Simulation summary

1. dolomite-type MgB2SnO6: PBE (remark: doubtful) m_h* (harmonic average over directions) 2.406 m_e
2. HfZr3O8 (Pmmm, #47), 3 GPa: r²SCAN (remark: doubtful) m_h* (harmonic average over directions) 0.708 m_e
3. Ca4SeTe3 (P-4m2, #115): PBE+D3 m_h* (harmonic average over directions) 1.110 m_e
4. Al3PAsSb (P3m1, #156): PBEsol+D3 m_h* (harmonic average over directions) 0.249 m_e, Hill shear modulus 36.52 GPa, E_VRH 93.15 GPa, elastic constant C11 123.9 GPa, elastic constant C12 43.49 GPa
5. lithium bismuthate (LiBiO3) (R-3, #148): PBE m_h* (harmonic average over directions) 3.522 m_e
6. Y3LuO6 (R3, #146): PBE (remark: doubtful) m_h* (harmonic average over directions) 2.022 m_e
7. YLuAl2O6 (P-3m1), +3.6% uniaxial strain along [0001], other dimensions held: r²SCAN m_h* (harmonic average over directions) 1.319 m_e, energy relative to the unstrained structure 12.47 meV atom⁻¹, axial stress under uniaxial loading (tensile positive) 9.917 GPa
8. cesium tetrabromopalladate(II) (Cs2PdBr4) (P4/mmm, #123): PBE (remark: doubtful) m_h* (harmonic average over directions) 4.815 m_e
9. GeSi3 (P2/m, #10), +1% uniaxial deformation along [100], cell otherwise fixed: PBE (remark: doubtful: the gap is so narrow that the bands may be inverted) m_h* (harmonic average over directions) 0.198 m_e
10. Sr2TiSnO6 (P4/mmm, #123): LAK (remark: doubtful) m_h* (harmonic average over directions) 1.131 m_e
11. Mg6Zn2Te7Se (Imm2, #44), (001) biaxial strain, ε = -0.75%: LDA m_h* (harmonic average over directions) 0.276 m_e
12. SnPbO3 (Amm2, #38), -3.6% equibiaxial strain in (001), other strain components zero: LDA m_h* (harmonic average over directions) 0.639 m_e, mean in-plane stress σ_∥ (positive = tensile) -16.44 GPa
13. Hf2GeSiO8 (I-4): r²SCAN m_h* (harmonic average over directions) 1.504 m_e
14. HgPNI2 (Amm2, #38): GLLB-SC m_h* (harmonic average over directions) 0.757 m_e
15. ScYAl2N4 (Pm, #6): PBEsol m_h* (harmonic average over directions) 1.735 m_e
16. ZnTlScO4 (R3m, #160): r²SCAN m_h* (harmonic average over directions) 1.370 m_e
17. Al5B2N7 (R3m, #160): LDA m_h* (harmonic average over directions) 0.935 m_e
18. MgZn5O6 (R3): PBEsol m_h* (harmonic average over directions) 0.577 m_e
19. ZrSi4C5 (I-4, #82): GLLB-SC (remark: doubtful) m_h* (harmonic average over directions) 1.267 m_e
20. zinc-blende AlP (F-43m), +1.6% biaxial strain in the (110) plane: PBEsol m_h* (harmonic average over directions) 0.340 m_e, energy relative to the unstrained structure 5.671 meV atom⁻¹, mean in-plane stress σ_∥ (positive = tensile) 2.750 GPa
21. 1T-tin(IV) selenide, [1-100]–[0001] shear strain: +3.6%: LDA (remark: doubtful) m_h* (harmonic average over directions) 0.980 m_e
22. GeSn3O8 (P312): PBEsol (remark: doubtful) m_h* (harmonic average over directions) 5.502 m_e
23. NaBa3BiO6 (R-3c), +2% uniaxial strain along [1-100], other dimensions held: LDA (remark: doubtful) m_h* (harmonic average over directions) 1.952 m_e
24. Sc5In2N7 (C2/m, #12), (001) biaxial strain, ε = -0.75%: PBEsol (remark: doubtful) m_h* (harmonic average over directions) 0.616 m_e